Sr2Ir3Sb4 (space group Fmmm, #69) | r2SCAN meta-GGA | quadrupole coupling size (Sb) 298 MHz | highest NQR line (Sb) 89.1 MHz